- Mn1 Os2 Zr3 (#123): DFT-r2SCAN (remark: the magnetic order is undecided) magnetization M 0.36 μB per atom